When N on Si's site next to S on Si's site in diamond cubic Si (space group Fd-3m) (net spin 0 μB at charge +1 and 1 μB at charge 0) is calculated with r²SCAN (remark: depends on the cell's size; such barriers missed their lab check, and real ones can be far lower), the electron capture barrier E_b (classical, CCD, initial charge state q = +1) is 0.06 eV and the non-radiative electron-capture barrier by Marcus theory, starting from charge state +1 is 0.04 eV.
We ran r2SCAN+rVV10 on the band of the bend of CH bonded to two C and Ru (mixed with the C-C stretch of CH bonded to two C and Ru; the 4th highest in wavenumber of 7 such; one mode per cell) at the reacting site after the step RuCp2 → C10H9Ru* + H* (RuCp2 dissociates at a C-H bond of a ring) on Ir(111)-(2×2)-O (fcc hollow, 1/4 ML) (1.0 nm² cell) (remark: the product may have lower forms) and found that its relative weight of the specified vibration in the band is 51 %.
When the reaction Ni(CH2CHCH2)2(g) + 17 O3(g) → Ni(s) + 6 CO2(g) + 17 O2(g) + 5 H2O(g) is calculated with optB88-vdW//rev-vdW-DF2 (remark: this method missed its lab check, putting depositions too far uphill), the electronic energy of reaction is -59.76 eV, the reaction free energy ΔG(T = 200 °C, p_i = 1 bar for each gas) is -66.19 eV, the reaction free energy ΔG(T = 300 °C, p_i = 1 bar for each gas) is -67.61 eV and the reaction free energy ΔG(T = 400 °C, p_i = 1 bar for each gas) is -68.99 eV.
When an aluminum substitutional on magnesium in ordered Mg0.5Zn0.5O (space group Pmc21) (an ordered alloy) is calculated with DD-RSH-CAM + a hydrogenic model with r2SCAN's band mass (remark: the host's gap may be too wide; this method missed its lab check), the (+1/0) CTL above the VBM is 5.65 eV and the (+1/0) CTL below the CBM is 0.08 eV.